First-principles data

Calculations on trigonal ReSn3S2Se6 (P3m1) with PET-OMAD-S (machine-learned potential) (remark: doubtful: it includes the strain energy of another functional's geometry) yield an E_form of -0.24 eV/atom. With HSE06+D3(BJ), we obtain for trigonal Nb2SSeTe2 (P3m1) (P3m1 chemical order, 4% hetero-pairs) (remark: doubtful: it includes the strain energy of another functional's geometry) an E_form of -0.77 eV/atom. With vdW-DF2, we obtain for rhombohedral BiAt3 (R-3) an E_form of -0.59 eV/atom. With optB88-vdW, we obtain for MoNi3 (Pmmn) an E_form of -0.11 eV/atom. With PBEsol, we obtain for tetragonal ZrFeBC (P4/nmm) (remark: not the ground state) an E_form of -0.62 eV/atom. Calculations on rhombohedral Li4CaBi2 (R-3m) with LDA (remark: doubtful: it includes the strain energy of another functional's geometry) yield an E_form of -0.72 eV/atom. Calculations on monoclinic C2H9N4Te4P (Cc) with mBEEF (remark: doubtful: it includes the strain energy of another functional's geometry) yield an E_form of -0.03 eV/atom. With PET-OMat-S (machine-learned potential), we obtain for TaSn2S2Se4 (Cm) (remark: doubtful: it includes the strain energy of another functional's geometry) an E_form of -0.50 eV/atom. With LDA, we obtain for trigonal TiMo3S2Se4Te2 (P3m1) (remark: doubtful: it includes the strain energy of another functional's geometry) an E_form of -0.73 eV/atom. With HSE06, we obtain for tetragonal V2CrCo9 (P4/mmm) an E_form of 0.58 eV/atom. With HSE06, we obtain for CsMg4SbAs2 (P4/mmm) an E_form of -0.70 eV/atom. With LDA, we obtain for rhombohedral MgCd4S3Se2 (R3m) (remark: doubtful: it includes the strain energy of another functional's geometry) an E_form of -0.77 eV/atom. With PBEsol, we obtain for monoclinic Cu4Sn2SeSTe4 (Cm) an E_form of -0.16 eV/atom. With LDA, we obtain for CaMg2Hf9O3 (P-3m1) (remark: doubtful: it includes the strain energy of another functional's geometry) an E_form of -1.02 eV/atom. Calculations on orthorhombic PbCdSn2Te4 (Imma) with LDA (remark: doubtful: it includes the strain energy of another functional's geometry) yield an E_form of -0.27 eV/atom. Calculations on monoclinic Fr4Mg2Se3S (Cm) with r²SCAN yield an E_form of -1.44 eV/atom.